DFT results

Crystal & Space group & System & Functional & Remark & Mean NN distance [angstrom] & Slab thickness d between the centres of the outermost atoms [angstrom] & Smallest interatomic separation [angstrom] \\
\hline
Nb$_{4}$InTe$_{4}$Se$_{4}$ & F$\bar{4}$3m & (001) surface plane, 11.0 Å thin film & r2SCAN & - & 2.617 & 9.056 & 2.462 \\
BaPt$_{2}$In & R$\bar{3}$m & (11$\bar{2}$0) surface plane, 9.3 Å thin film & r2SCAN & - & 2.815 & 7.233 & 2.669 \\
PtPd$_{3}$Au$_{2}$ & P4/mmm & (110) surface plane, 11.9 Å thin film & r2SCAN & - & 2.763 & 10.07 & 2.687 \\
Mn$_{3}$Al$_{2}$B$_{2}$ & Cmmm & (100) surface plane, 5.7 Å thin film & PBEsol & - & 2.131 & 4.801 & 1.749 \\
FeNi6 & I4/mmm & (100) surface, 6.1 Å film & r2SCAN & - & 2.387 & 4.801 & 2.371 \\
RhCo$_{2}$NiAl$_{4}$ & R$\bar{3}$m & (10$\bar{1}$0) surface plane, 3.5 Å thin film & PBEsol & - & 2.360 & 2.562 & 2.281 \\
Au$_{5}$Ag$_{4}$ & I4/mmm & (100) surface plane, 4.3 Å thin film & r2SCAN & - & 2.830 & 2.813 & 2.810 \\
Rh$_{5}$Cu & P4/mmm & (101) surface plane, 5.2 Å thin film & r2SCAN & - & 2.547 & 4.162 & 2.517 \\
Cs$_{3}$BAs$_{2}$ & C2/c & (110) surface plane, 20.2 Å thin film & HSE06 & - & 2.678 & 18.69 & 1.866 \\
FeCo$_{2}$Ni$_{4}$ & R3m & (11$\bar{2}$0) surface plane, 3.7 Å thin film & PBEsol & - & 2.321 & 2.354 & 2.226 \\
YWO$_{4}$ & C2/c & (010) surface plane, 10.9 Å thin film & r2SCAN & - & 1.940 & 10.25 & 1.799 \\
BaZn$_{2}$AlSn & I4mm & (100) surface plane, 6.9 Å thin film & r2SCAN & - & 2.818 & 5.080 & 2.586 \\
IrNi$_{5}$ & Cm & (010) surface plane, 7.6 Å thin film & PBEsol & - & 2.396 & 6.284 & 2.366 \\
Au$_{3}$In$_{5}$Sb & Imm2 & (010) surface plane, 20.9 Å thin film & r2SCAN & - & 2.843 & 19.42 & 2.793 \\
Pt$_{2}$Pd$_{2}$Ni$_{5}$ & C2/m & (100) surface plane, 10.4 Å thin film & PBEsol & - & 2.454 & 9.361 & 2.345 \\
Ti$_{3}$S & Cmcm & (010) surface plane, 9.2 Å thin film & r2SCAN & - & 2.483 & 7.947 & 2.434 \\
Mn8Co & I4/mmm & (101) surface, 9.4 Å film & PBEsol & doubtful & 2.376 & 8.309 & 2.342 \\
Zr2AuGe2 & P4/mbm & (100) surface, 3.4 Å film & r2SCAN & - & 2.690 & 2.590 & 2.595 \\
KNaHg$_{2}$Br$_{6}$ & R$\bar{3}$ & (11$\bar{2}$0) surface plane, 14.2 Å thin film & r2SCAN & - & 2.699 & 13.93 & 2.482 \\
Ca$_{5}$As$_{4}$P$_{4}$ & C2/m & (010) surface plane, 18.1 Å thin film & HSE06 & - & 2.499 & 16.20 & 2.143 \\
NiYb & Pnma & (010) surface, 11.7 Å film & PBEsol & - & 2.547 & 9.797 & 2.269 \\
BaPtZn$_{3}$ & Cmc2$_{1}$ & (110) surface plane, 8.1 Å thin film & r2SCAN & - & 2.609 & 7.441 & 2.451 \\
ErTl & Pm-3m & (110) surface, 5.3 Å film & PBEsol & - & 3.261 & 2.814 & 3.261 \\
RbHgF2Br & P21/m & (010) surface, 4.8 Å film & r2SCAN & - & 2.358 & 2.670 & 2.205 \\